Calculated properties

PBEsol + Boltzmann transport with a constant mean free path gives YSi2 [P6/mmm] (r2SCAN structure) (remark: not checked against measurements; the lattice has imaginary phonons at 295 K in one or more functionals) a transverse orbital magnetoresistance Δρ/ρ (averaged over three axes, with field times mean free path at 100 T nm) of 1.2 %, a transverse orbital magnetoresistance Δρ/ρ (averaged over three axes, with field times mean free path at 1000 T nm) of 36 %, a longitudinal orbital magnetoresistance Δρ/ρ (averaged over three axes, with field times mean free path at 100 T nm) of 0.87 % and a longitudinal orbital magnetoresistance Δρ/ρ (averaged over three axes, with field times mean free path at 1000 T nm) of 20 %. HSE06 + Boltzmann transport with a constant mean free path predicts that KNa₂ [#194] (r2SCAN-optimized geometry) (remark: not checked against measurements; a lower, magnetic state may exist) has a transverse orbital magnetoresistance Δρ/ρ (averaged over three axes, with field times mean free path at 100 T nm) of 4.7 %, a transverse orbital magnetoresistance Δρ/ρ (averaged over three axes, with field times mean free path at 1000 T nm) of 91 %, a longitudinal orbital magnetoresistance Δρ/ρ (averaged over three axes, with field times mean free path at 100 T nm) of 2.4 % and a longitudinal orbital magnetoresistance Δρ/ρ (averaged over three axes, with field times mean free path at 1000 T nm) of 33 %. r2SCAN + Boltzmann transport with a constant mean free path predicts that Chevrel phase LiMo6Se8 [R-3] (r2SCAN structure) (remark: not checked against measurements) has a transverse orbital magnetoresistance Δρ/ρ (averaged over three axes, with field times mean free path at 100 T nm) of 1.4 %, a transverse orbital magnetoresistance Δρ/ρ (averaged over three axes, with field times mean free path at 1000 T nm) of 45 %, a longitudinal orbital magnetoresistance Δρ/ρ (averaged over three axes, with field times mean free path at 100 T nm) of 0.82 % and a longitudinal orbital magnetoresistance Δρ/ρ (averaged over three axes, with field times mean free path at 1000 T nm) of 20 %. PBEsol + Boltzmann transport with a constant mean free path predicts that paolovite (Pd₂Sn) (at the r2SCAN equilibrium geometry, lattice constants ordered b < a < c) (remark: not checked against measurements) has a transverse orbital magnetoresistance Δρ/ρ (averaged over three axes, with field times mean free path at 100 T nm) of 2.0 %, a transverse orbital magnetoresistance Δρ/ρ (averaged over three axes, with field times mean free path at 1000 T nm) of 37 %, a longitudinal orbital magnetoresistance Δρ/ρ (averaged over three axes, with field times mean free path at 100 T nm) of 1.4 % and a longitudinal orbital magnetoresistance Δρ/ρ (averaged over three axes, with field times mean free path at 1000 T nm) of 24 %. PBEsol + Boltzmann transport with a constant mean free path gives Zr₅Rh₂In₄ [#55] (crystal structure from r2SCAN, cell edges c, a, b in order of increasing length) (remark: not checked against measurements) a transverse orbital magnetoresistance Δρ/ρ (averaged over three axes, with field times mean free path at 100 T nm) of 5.0 %, a transverse orbital magnetoresistance Δρ/ρ (averaged over three axes, with field times mean free path at 1000 T nm) of 130 %, a longitudinal orbital magnetoresistance Δρ/ρ (averaged over three axes, with field times mean free path at 100 T nm) of 1.8 % and a longitudinal orbital magnetoresistance Δρ/ρ (averaged over three axes, with field times mean free path at 1000 T nm) of 25 %. r2SCAN + spin-orbit coupling + Boltzmann transport with a constant mean free path predicts that LuAlB₄ [#55] (crystal structure from r2SCAN, cell edges c, a, b in order of increasing length) (remark: not checked against measurements) has a transverse orbital magnetoresistance Δρ/ρ (averaged over three axes, with field times mean free path at 100 T nm) of 5.4 %, a transverse orbital magnetoresistance Δρ/ρ (averaged over three axes, with field times mean free path at 1000 T nm) of 79 %, a longitudinal orbital magnetoresistance Δρ/ρ (averaged over three axes, with field times mean free path at 100 T nm) of 2.0 % and a longitudinal orbital magnetoresistance Δρ/ρ (averaged over three axes, with field times mean free path at 1000 T nm) of 18 %. HSE06 + Boltzmann transport with a constant mean free path predicts that MgPt₅As [#123] (r2SCAN-optimized geometry) (remark: not checked against measurements) has a transverse orbital magnetoresistance Δρ/ρ (averaged over three axes, with field times mean free path at 100 T nm) of 1.2 %, a transverse orbital magnetoresistance Δρ/ρ (averaged over three axes, with field times mean free path at 1000 T nm) of 30 %, a longitudinal orbital magnetoresistance Δρ/ρ (averaged over three axes, with field times mean free path at 100 T nm) of 0.37 % and a longitudinal orbital magnetoresistance Δρ/ρ (averaged over three axes, with field times mean free path at 1000 T nm) of 11 %. r2SCAN + Boltzmann transport with a constant mean free path predicts that La₃TiSb₅ [#193] (r2SCAN-optimized geometry) (remark: not checked against measurements; without dispersion, so weakly bound layers or chains may lie too far apart) has a transverse orbital magnetoresistance Δρ/ρ (averaged over three axes, with field times mean free path at 100 T nm) of 3.3 %, a transverse orbital magnetoresistance Δρ/ρ (averaged over three axes, with field times mean free path at 1000 T nm) of 54 %, a longitudinal orbital magnetoresistance Δρ/ρ (averaged over three axes, with field times mean free path at 100 T nm) of 2.2 % and a longitudinal orbital magnetoresistance Δρ/ρ (averaged over three axes, with field times mean free path at 1000 T nm) of 30 %. r2SCAN + spin-orbit coupling + Boltzmann transport with a constant mean free path predicts that BaPtSn₃ [#107] (r2SCAN-optimized geometry) (remark: not checked against measurements) has a transverse orbital magnetoresistance Δρ/ρ (averaged over three axes, with field times mean free path at 100 T nm) of 1.8 %, a transverse orbital magnetoresistance Δρ/ρ (averaged over three axes, with field times mean free path at 1000 T nm) of 48 %, a longitudinal orbital magnetoresistance Δρ/ρ (averaged over three axes, with field times mean free path at 100 T nm) of 0.97 % and a longitudinal orbital magnetoresistance Δρ/ρ (averaged over three axes, with field times mean free path at 1000 T nm) of 18 %. PBEsol + Boltzmann transport with a constant mean free path predicts that Lu₂Ni₃Si₅ [#72] (crystal structure from r2SCAN, cell edges c, a, b in order of increasing length) (remark: not checked against measurements) has a transverse orbital magnetoresistance Δρ/ρ (averaged over three axes, with field times mean free path at 100 T nm) of 4.7 %, a transverse orbital magnetoresistance Δρ/ρ (averaged over three axes, with field times mean free path at 1000 T nm) of 100 %, a longitudinal orbital magnetoresistance Δρ/ρ (averaged over three axes, with field times mean free path at 100 T nm) of 2.1 % and a longitudinal orbital magnetoresistance Δρ/ρ (averaged over three axes, with field times mean free path at 1000 T nm) of 33 %. PBEsol + Boltzmann transport with a constant mean free path predicts that IrIn₃ [#136] (r2SCAN-optimized geometry) (remark: not checked against measurements) has a transverse orbital magnetoresistance Δρ/ρ (averaged over three axes, with field times mean free path at 100 T nm) of 2.9 %, a transverse orbital magnetoresistance Δρ/ρ (averaged over three axes, with field times mean free path at 1000 T nm) of 100 %, a longitudinal orbital magnetoresistance Δρ/ρ (averaged over three axes, with field times mean free path at 100 T nm) of 2.0 % and a longitudinal orbital magnetoresistance Δρ/ρ (averaged over three axes, with field times mean free path at 1000 T nm) of 42 %. r2SCAN + spin-orbit coupling + Boltzmann transport with a constant mean free path gives C15 Laves phase BaPt₂ (r2SCAN-optimized geometry) (remark: not checked against measurements) a transverse orbital magnetoresistance Δρ/ρ (averaged over three axes, with field times mean free path at 100 T nm) of 1.1 %, a transverse orbital magnetoresistance Δρ/ρ (averaged over three axes, with field times mean free path at 1000 T nm) of 77 %, a longitudinal orbital magnetoresistance Δρ/ρ (averaged over three axes, with field times mean free path at 100 T nm) of 0.44 % and a longitudinal orbital magnetoresistance Δρ/ρ (averaged over three axes, with field times mean free path at 1000 T nm) of 19 %. PBEsol + Boltzmann transport with a constant mean free path gives Re₃B [#63] (r2SCAN-relaxed structure, a < c < b) (remark: not checked against measurements) a transverse orbital magnetoresistance Δρ/ρ (averaged over three axes, with field times mean free path at 100 T nm) of 2.2 %, a transverse orbital magnetoresistance Δρ/ρ (averaged over three axes, with field times mean free path at 1000 T nm) of 39 %, a longitudinal orbital magnetoresistance Δρ/ρ (averaged over three axes, with field times mean free path at 100 T nm) of 1.2 % and a longitudinal orbital magnetoresistance Δρ/ρ (averaged over three axes, with field times mean free path at 1000 T nm) of 17 %. HSE06 + Boltzmann transport with a constant mean free path predicts that Ta₄AlC₃ MAX phase (r2SCAN-optimized geometry) (remark: not checked against measurements) has a transverse orbital magnetoresistance Δρ/ρ (averaged over three axes, with field times mean free path at 100 T nm) of 2.1 %, a transverse orbital magnetoresistance Δρ/ρ (averaged over three axes, with field times mean free path at 1000 T nm) of 48 %, a longitudinal orbital magnetoresistance Δρ/ρ (averaged over three axes, with field times mean free path at 100 T nm) of 1.0 % and a longitudinal orbital magnetoresistance Δρ/ρ (averaged over three axes, with field times mean free path at 1000 T nm) of 16 %. PBEsol + Boltzmann transport with a constant mean free path gives SrCu2Si2 [I4/mmm] (r2SCAN structure) (remark: not checked against measurements) a transverse orbital magnetoresistance Δρ/ρ (averaged over three axes, with field times mean free path at 100 T nm) of 0.49 %, a transverse orbital magnetoresistance Δρ/ρ (averaged over three axes, with field times mean free path at 1000 T nm) of 19 %, a longitudinal orbital magnetoresistance Δρ/ρ (averaged over three axes, with field times mean free path at 100 T nm) of 0.18 % and a longitudinal orbital magnetoresistance Δρ/ρ (averaged over three axes, with field times mean free path at 1000 T nm) of 8.2 %. LAK + Boltzmann transport with a constant mean free path gives CaPdSn₂ [#63] (r2SCAN-relaxed structure, a < c < b) (remark: not checked against measurements) a transverse orbital magnetoresistance Δρ/ρ (averaged over three axes, with field times mean free path at 100 T nm) of 1.8 %, a transverse orbital magnetoresistance Δρ/ρ (averaged over three axes, with field times mean free path at 1000 T nm) of 37 %, a longitudinal orbital magnetoresistance Δρ/ρ (averaged over three axes, with field times mean free path at 100 T nm) of 0.63 % and a longitudinal orbital magnetoresistance Δρ/ρ (averaged over three axes, with field times mean free path at 1000 T nm) of 14 %. HSE06 + Boltzmann transport with a constant mean free path predicts that MoZn₇ [#225] (r2SCAN-optimized geometry) (remark: not checked against measurements) has a transverse orbital magnetoresistance Δρ/ρ (averaged over three axes, with field times mean free path at 100 T nm) of 1.1 %, a transverse orbital magnetoresistance Δρ/ρ (averaged over three axes, with field times mean free path at 1000 T nm) of 37 %, a longitudinal orbital magnetoresistance Δρ/ρ (averaged over three axes, with field times mean free path at 100 T nm) of 0.30 % and a longitudinal orbital magnetoresistance Δρ/ρ (averaged over three axes, with field times mean free path at 1000 T nm) of 6.9 %. r2SCAN + Boltzmann transport with a constant mean free path gives low-temperature triclinic iridium ditelluride (structure optimized with r2SCAN, axes chosen so that c > b > a) (remark: not checked against measurements; without dispersion, so weakly bound layers or chains may lie too far apart) a transverse orbital magnetoresistance Δρ/ρ (averaged over three axes, with field times mean free path at 100 T nm) of 3.3 %, a transverse orbital magnetoresistance Δρ/ρ (averaged over three axes, with field times mean free path at 1000 T nm) of 87 %, a longitudinal orbital magnetoresistance Δρ/ρ (averaged over three axes, with field times mean free path at 100 T nm) of 1.6 % and a longitudinal orbital magnetoresistance Δρ/ρ (averaged over three axes, with field times mean free path at 1000 T nm) of 27 %. LAK + Boltzmann transport with a constant mean free path gives La₇Pd₃ [#186] (r2SCAN-optimized geometry) (remark: not checked against measurements) a transverse orbital magnetoresistance Δρ/ρ (averaged over three axes, with field times mean free path at 100 T nm) of 4.7 %, a transverse orbital magnetoresistance Δρ/ρ (averaged over three axes, with field times mean free path at 1000 T nm) of 130 %, a longitudinal orbital magnetoresistance Δρ/ρ (averaged over three axes, with field times mean free path at 100 T nm) of 2.2 % and a longitudinal orbital magnetoresistance Δρ/ρ (averaged over three axes, with field times mean free path at 1000 T nm) of 39 %. PBEsol + Boltzmann transport with a constant mean free path predicts that palladium ditelluride (PdTe₂) [#164] (r2SCAN-optimized geometry) (remark: not checked against measurements; without dispersion, so weakly bound layers or chains may lie too far apart) has a transverse orbital magnetoresistance Δρ/ρ (averaged over three axes, with field times mean free path at 100 T nm) of 2.1 %, a transverse orbital magnetoresistance Δρ/ρ (averaged over three axes, with field times mean free path at 1000 T nm) of 56 %, a longitudinal orbital magnetoresistance Δρ/ρ (averaged over three axes, with field times mean free path at 100 T nm) of 1.6 % and a longitudinal orbital magnetoresistance Δρ/ρ (averaged over three axes, with field times mean free path at 1000 T nm) of 42 %. PBEsol + Boltzmann transport with a constant mean free path gives Ba₂Cd₃Bi₄ [#64] (r2SCAN-relaxed structure, a < c < b) (remark: not checked against measurements; without dispersion, so weakly bound layers or chains may lie too far apart) a transverse orbital magnetoresistance Δρ/ρ (averaged over three axes, with field times mean free path at 100 T nm) of 4.1 %, a transverse orbital magnetoresistance Δρ/ρ (averaged over three axes, with field times mean free path at 1000 T nm) of 96 %, a longitudinal orbital magnetoresistance Δρ/ρ (averaged over three axes, with field times mean free path at 100 T nm) of 2.4 % and a longitudinal orbital magnetoresistance Δρ/ρ (averaged over three axes, with field times mean free path at 1000 T nm) of 37 %. LAK + Boltzmann transport with a constant mean free path predicts that CsCl-type LaZn [#221] (r2SCAN-optimized geometry) (remark: not checked against measurements; the lattice has imaginary phonons at 295 K in one or more functionals) has a transverse orbital magnetoresistance Δρ/ρ (averaged over three axes, with field times mean free path at 100 T nm) of 0.54 %, a transverse orbital magnetoresistance Δρ/ρ (averaged over three axes, with field times mean free path at 1000 T nm) of 14 %, a longitudinal orbital magnetoresistance Δρ/ρ (averaged over three axes, with field times mean free path at 100 T nm) of 0.17 % and a longitudinal orbital magnetoresistance Δρ/ρ (averaged over three axes, with field times mean free path at 1000 T nm) of 2.5 %. PBEsol + Boltzmann transport with a constant mean free path predicts that LuPb₃ [#221] (r2SCAN-optimized geometry) (remark: not checked against measurements) has a transverse orbital magnetoresistance Δρ/ρ (averaged over three axes, with field times mean free path at 100 T nm) of 3.0 %, a transverse orbital magnetoresistance Δρ/ρ (averaged over three axes, with field times mean free path at 1000 T nm) of 57 %, a longitudinal orbital magnetoresistance Δρ/ρ (averaged over three axes, with field times mean free path at 100 T nm) of 2.2 % and a longitudinal orbital magnetoresistance Δρ/ρ (averaged over three axes, with field times mean free path at 1000 T nm) of 31 %. PBEsol + Boltzmann transport with a constant mean free path gives LaNiP [#194] (r2SCAN-optimized geometry) (remark: not checked against measurements) a transverse orbital magnetoresistance Δρ/ρ (averaged over three axes, with field times mean free path at 100 T nm) of 1.6 %, a transverse orbital magnetoresistance Δρ/ρ (averaged over three axes, with field times mean free path at 1000 T nm) of 49 %, a longitudinal orbital magnetoresistance Δρ/ρ (averaged over three axes, with field times mean free path at 100 T nm) of 0.32 % and a longitudinal orbital magnetoresistance Δρ/ρ (averaged over three axes, with field times mean free path at 1000 T nm) of 4.2 %.